Calculated properties

When NiAs-type barium monoxide (-0.5% (0001) biaxial strain) is calculated with PBE+D3(BJ), the atomic volume is 21 Å3/atom.

We ran SevenNet-l3i5 (machine-learned potential) on Hf<sub>3</sub>P<sub>2</sub>S<sub>3</sub> (space group No. 189) (+3.6% uniaxial deformation along [11-20]) and found that its atomic volume is 20 Å3/atom.

We ran PBE+D3(BJ) on CdMgO<sub>2</sub> (space group No. 166) (remark: doubtful) and found that its m<sub>h</sub>* (harmonic average over directions) is 1.276 mₑ.

When AlScGaN<sub>3</sub> (space group No. 107) is calculated with PBEsol, the m<sub>h</sub>* (harmonic average over directions) is 0.312 mₑ.